First-principles data

LDA gives RbLiSe(100) (No. 129) (11.4 Å thick) a theoretical minimum vertical band gap of 2.002 eV.
HSE predicts that the (001) surface of K2TiBr4I2 (C2/m) (18.7 Å film) has a theoretical minimum vertical band gap of 2.428 eV.
HISS predicts that BeCN2 (No. 119) has a theoretical minimum vertical band gap of 6.245 eV.
HISS gives Na2Ta2SeS3 (No. 156) a theoretical minimum vertical band gap of 1.731 eV and a hole eff. mass (directional harmonic avg.) of 0.540 m_0.
HSE gives Sc2CoAs(110) (No. 38) (7.8 Å thick) a theoretical minimum vertical band gap of 0.303 eV.
HSE06+D3 gives a sheet of RhPCl2 (P3m1) (2 layers) a theoretical minimum vertical band gap of 2.821 eV.
r²SCAN predicts that the (010) surface of NaLiZnSe2 (C2/m) (8.1 Å film) has a theoretical minimum vertical band gap of 2.393 eV.
HISS+SOC predicts that BeZnSn2As4 (I-4) has a theoretical minimum vertical band gap of 1.347 eV.
r²SCAN+D3(BJ)-ATM predicts that Mg2ZnN2(110) (No. 139) (8.8 Å thick) has a theoretical minimum vertical band gap of 1.450 eV.
HSE gives Mg2AgInSe4(010) (No. 8) (4.3 Å thick) a theoretical minimum vertical band gap of 2.826 eV.
TASK predicts that strontium dithionate (SrS2O6) (No. 146) has a theoretical minimum vertical band gap of 7.700 eV.
r²SCAN predicts that In2Ga2BAs5(11-20) (No. 160) (4.0 Å thick) has a theoretical minimum vertical band gap of 1.840 eV.
sX-LDA gives the (11-20) surface of LaAuAsH (P3m1) (10.8 Å film) a theoretical minimum vertical band gap of 0.803 eV.
HISS gives Na2LiPSe4(100) (No. 82) (3.6 Å thick) a theoretical minimum vertical band gap of 3.441 eV.
HSE gives PbSnS2(10-10) (No. 164) (8.3 Å thick) (remark: doubtful: the cells may differ in a second way, such as a distortion that only some of them made, so their differences needn't come from the stated change) a theoretical minimum vertical band gap of 0.879 eV.
HSE12+SOC gives a sheet of WMoSSe3 (Pmc21) (3 layers) a theoretical minimum vertical band gap of 1.461 eV.
HSE gives the (001) surface of Cs2PdH2 (Pnnm) (13.6 Å film) a theoretical minimum vertical band gap of 2.312 eV.
HSEsol gives a thin film exposing the (101) face of lanthanum oxide bromide (LaOBr) (t ≈ 14 Å, outermost La atoms replaced with Bi) a theoretical minimum vertical band gap of 3.400 eV.
HSE predicts that RbPtO6I(11-20) (No. 149) (7.8 Å thick) has a theoretical minimum vertical band gap of 2.152 eV.
HISS predicts that CaTiN2(100) (No. 59) (3.6 Å thick) has a theoretical minimum vertical band gap of 3.595 eV.
GW (G0W0@PBE) predicts that Gd2S3-type yttrium sesquioxide has a theoretical minimum vertical band gap of 4.155 eV. Experimentally, Y2O3 (Ia-3) has a band gap of 5.6 eV (approximate).
r²SCAN gives CaY2Se4(110) (No. 74) (5.8 Å thick) a theoretical minimum vertical band gap of 2.543 eV.
HSE gives CsLiTeCl6 (No. 149) a theoretical minimum vertical band gap of 3.957 eV.
HSE gives HgZn2S3 (No. 44) a theoretical minimum vertical band gap of 2.031 eV.
HSE gives the (100) surface of Ga5As2Sb3 (I-4m2) (4.2 Å film) a theoretical minimum vertical band gap of 1.336 eV.
GGA-PBEsol gives Pb2SnS3(001) (No. 59) (11.8 Å thick) a theoretical minimum vertical band gap of 0.927 eV.
HSE predicts that the (100) surface plane of bismuth vanadium tetraoxide (BiVO4) (No. 5) (9.5 Å thick) has a theoretical minimum vertical band gap of 3.905 eV.
N12-SX predicts that K4AgCl5(100) (No. 79) (4.8 Å thick) has a theoretical minimum vertical band gap of 4.625 eV.
HSEsol gives a 2D sheet of Cu2MoSe4 (No. 111) (1L) a theoretical minimum vertical band gap of 2.114 eV.
EV93 predicts that AgCuHgSiS4 (I-4) has a theoretical minimum vertical band gap of 0.700 eV.
optPBE-vdW predicts that AuInTe2(001) (No. 121) (20.7 Å thick) has a theoretical minimum vertical band gap of 1.278 eV.
HSE predicts that Sr2ScBiO6 (No. 14) has a theoretical minimum vertical band gap of 3.973 eV.